Calculated properties

crystal & symmetry & system & functional & result \\
\hline
RhAgAuZn3 & I4/mmm & - & BEEF-vdW & formation energy per atom -0.24 eV per atom \\
AlCuIrNi & F$\bar{4}$3m, No. 216 & (110)-oriented surface, 6.2 Å thin film & r2SCAN & average nearest-neighbor distance 2.464 Å; film thickness t from the outermost nuclear positions 4.354 Å; minimum interatomic distance 2.413 Å \\
CoIrRh$_2$Ti$_2$ & P2/c, No. 13 & - & MACE-MPA-0 (machine-learned potential) & ΔH$_{mix}$ relative to TiIrRh (P2/c) and TiCoRh (P2/c) -2.216 meV per atom \\
GeInTe$_3$ & R$\bar{3}$, No. 148 & 2D sheet, number of layers: 2 & rVV10 & calculated direct band gap 0.475 eV \\